DFT results

interstitial H near the interface of amorphous HfO2 on monolayer MoS2 (5.4 Å into the amorphous HfO2 from interface 2, bonded to 1 O at charge +1, bonded to 3 Hf at charge -1) was studied in TASK (remark: one site in one model; shallow levels aren't counted), where its energetically favoured defect charge q throughout the energy gap of single-layer MoS2 equals 1 e.

Within HSE06+D3(BJ), an O dangling bond (backed by two Al) near the interface of amorphous Al2O3 on monolayer MoS2 (0.9 Å into the amorphous Al2O3 from interface 2) (remark: one site in one model; shallow levels aren't counted; a metastable neutral radical may be missing) is found to have an energetically favoured defect charge q throughout the energy gap of single-layer MoS2 of -1 e.